Calculated properties

When triclinic Li2AgPtCl8 in No. 2 is calculated with DFT (r2SCAN), the electrons per atom (filled shells, Ag 4d) is 9.6, the band centre from the valence band top (filled shells, Ag 4d) is -3.24 eV, the electrons per atom (filled shells, Pt 5d) is 8.0, the band centre from the valence band top (filled shells, Pt 5d) is -4.34 eV, the electrons per atom (filled shells, Cl 3p) is 5.4 and the band centre from the valence band top (filled shells, Cl 3p) is -2.61 eV.

We ran r²SCAN+rVV10 on trigonal Rb3As2Cl9 in No. 164 and found that its electrons per atom (filled shells, Rb 4p) is 6.0, its band centre from the valence band top (filled shells, Rb 4p) is -9.89 eV, its electrons per atom (filled shells, As 4s) is 1.9, its band centre from the valence band top (filled shells, As 4s) is -9.62 eV, its electrons per atom (filled shells, As 4p) is 2.3 and its electrons per atom (filled shells, Cl 3p) is 5.5.

When tetragonal YMgPt6 in No. 123 is calculated with DFT (r2SCAN), the electrons per atom (filled shells, Y 4d) is 2.3, the band centre from the Fermi level (filled shells, Y 4d) is -3.32 eV, the electrons per atom (filled shells, Pt 5d) is 9.0 and the band centre from the Fermi level (filled shells, Pt 5d) is -3.16 eV.

When tetragonal FeRh2Pt6 in No. 136 is calculated with DFT (r2SCAN), the electrons per atom (filled shells, Fe 3d) is 6.4, the band centre from the Fermi level (filled shells, Fe 3d) is -3.85 eV, the electrons per atom (filled shells, Rh 4d) is 8.2, the band centre from the Fermi level (filled shells, Rh 4d) is -2.65 eV, the electrons per atom (filled shells, Pt 5d) is 8.9 and the band centre from the Fermi level (filled shells, Pt 5d) is -3.58 eV.

We ran DFT (r2SCAN) on Sc7Pt2S2 in Imm2 and found that its electrons per atom (filled shells, Sc 3d) is 1.9, its band centre from the Fermi level (filled shells, Sc 3d) is -2.05 eV, its electrons per atom (filled shells, Pt 5d) is 8.9, its band centre from the Fermi level (filled shells, Pt 5d) is -4.05 eV, its electrons per atom (filled shells, S 3p) is 4.8 and its band centre from the Fermi level (filled shells, S 3p) is -5.26 eV.

When tetragonal Y2MgIr4Ge3 in No. 115 is calculated with DFT (r2SCAN), the electrons per atom (filled shells, Ge 4p) is 3.0 and the band centre from the Fermi level (filled shells, Ge 4p) is -4.23 eV.

We ran DFT (r2SCAN) on tetragonal LaAgGa5 in No. 123 and found that its electrons per atom (filled shells, Ga 4s) is 1.2, its band centre from the Fermi level (filled shells, Ga 4s) is -5.97 eV, its electrons per atom (filled shells, Ga 4p) is 1.9 and its band centre from the Fermi level (filled shells, Ga 4p) is -3.15 eV.

We ran DFT (r2SCAN) on tetragonal Ba2Zn3Al4Si in No. 115 and found that its electrons per atom (filled shells, Ba 5p) is 5.9, its band centre from the Fermi level (filled shells, Ba 5p) is -13.29 eV, its electrons per atom (filled shells, Zn 3d) is 10, its band centre from the Fermi level (filled shells, Zn 3d) is -7.38 eV, its electrons per atom (filled shells, Al 3p) is 2.8 and its band centre from the Fermi level (filled shells, Al 3p) is -2.58 eV.